crystal; case; theory; remark; result
BCl3 adsorbed on hydroxylated monoclinic HfO2(001), with 7.6 bridging OH per nm²; coverage 0.95 per nm², intact; RPBE-D3//r2SCAN+rVV10; not checked against measurements; ΔE_ads (negative means binding) -1.50 eV
amorphous SiO2 with 4.1 OH per nm²; "reaction O-H* + Ru(cymene)(chd) → O-Ru(chd)(cymene·H)* (Ru(cymene)(chd) = (1,3-cyclohexadiene)(p-cymene)ruthenium) at a full inhibitor layer of bis(dimethylamino)dimethylsilane (bound by SiMe2(NMe2)2 + H* → SiC4H12N* + C2H7N; 2.1 per nm²), less one molecule per cell,, 1.45 nm² cell, gas at 10 Pa"; transition-state theory on HSE06-D3(BJ)//r2SCAN+rVV10; "not checked against measurements; one patch of a glass that a learned potential made; the reference layer relaxed to a lower form; the slab has a lower form; with estimated vibrations"; log k (base 10, k in s⁻¹) for the surface reaction from the adsorbed state at 250 °C -7.3
the Σ3 (55-1)/(117)[1-10] asymmetric tilt grain boundary in CsCl-type NiAl; -; r2SCAN; a lower structure may exist; distance from the center of the largest interstitial hole to the nearest nucleus 2.03 angstrom
Mn–Lu pair (neutral atoms, isolated); lowest electronic state found, relative to the separate atoms; scalar-relativistic r2SCAN; not checked against measurements; V(r = 2.2 Å) -0.823 eV
hydroxylated monoclinic ZrO2(-111), with 4.5 bridging OH per nm²; "reaction [C4H10O3P]H* + Ru(EtCp)2 → [C4H10O3P]Ru(EtCp)* + EtCpH (Ru(EtCp)2 = bis(ethylcyclopentadienyl)ruthenium) at a full inhibitor layer of butylphosphonic acid (bound by BuPO3H2 + OH* → PC4H10O3* + H2O; 4.5 per nm²), 1.33 nm² cell, gas at 10 Pa"; transition-state theory on rev-vdW-DF2//r2SCAN+rVV10; "not checked against measurements; the reference layer relaxed to a lower form; with estimated vibrations"; "Arrhenius parameter E_a for the rate constant from the adsorbed state at 250 °C 3.08 eV; log k (base 10, k in s⁻¹) for the surface reaction from the adsorbed state at 250 °C -17.2; common logarithm of the rate coefficient for the reverse process (per second) at 250 °C 4.7; E_a for desorption of the gaseous product (Arrhenius, 250 °C) 1.01 eV; log10 of the desorption rate constant of the gaseous product in s⁻¹ at 250 °C 6.5; log10 of the reactive uptake coefficient at 250 °C -29.7"
the gas-phase ion-pair formation e⁻ + PHBr → PH⁺ + Br⁻ + e⁻; -; PBE0-D3(BJ)//ωB97X-D3(BJ); not checked against measurements; thermodynamic threshold energy at 0 K 9.81 eV
pristine Pt(111); "reaction Hacac → acac* + H* (by O-H scission; Hacac = acetylacetone (enol)), 1.07 nm² cell, gas at 10 Pa"; transition-state theory on optB88-vdW//r2SCAN+rVV10; "r2SCAN+rVV10 missed its lab check on sticking probabilities; assumes that the H is carried off; its electronic state is in doubt"; "log10 of the net rate per site in s⁻¹ at 150 °C, ignoring competing reactions 4.4; log10 of the net rate per site in s⁻¹ at 250 °C, ignoring competing reactions 4.3; log10 of the net rate per site in s⁻¹ at 350 °C, ignoring competing reactions 4.0; log10 of the net rate per site in s⁻¹ at 450 °C, ignoring competing reactions 3.6"
gas-phase oxygen transfer Ru(chd)(CO)2 + N2O → RuO(chd)(CO)2 + N2; chd: 1,3-cyclohexadiene; r2SCAN-D4//ωB97X-D3(BJ); "the same calculation in ωB97M-V missed its lab check on activation energies; a lower saddle may exist"; activation enthalpy at 298 K relative to the separated reactants on the singlet surface 95.6 kJ/mol